Simulation summary

HSE gives In2Ag3 [P-3m1, trigonal] an energy of formation of -0.03 eV per atom.